Computed values

rhombohedral Ba$_{2}$NF(10-14)/trigonal Ce$_{2}$N$_{2}$Se(01-11) heterointerface | r²SCAN+rVV10 with HSE06 band edges | valence offset (film less substrate): 0.16 eV | conduction offset (film less substrate): 0.12 eV
orthorhombic OsAs$_{2}$(101)/tetragonal PrOCl(001) heterointerface | r²SCAN+rVV10 with HSE06 band edges (remark: 4f levels left out) | valence offset (film less substrate): 3.03 eV | conduction offset (film less substrate): -1.61 eV
trigonal BaMg$_{2}$Bi$_{2}$(0001)/hexagonal CdSe(10-10) heterointerface | r²SCAN+rVV10 with HSE06 band edges | valence offset (film less substrate): 1.40 eV | conduction offset (film less substrate): 0.51 eV
I-42d AgGaSe2(110) on I-42d AgInS2(110), fit 3 | r²SCAN+rVV10 with dielectric-dependent hybrid r²SCAN band edges (remark: this method missed its lab check) | valence offset (film less substrate): 0.46 eV | conduction offset (film less substrate): 0.31 eV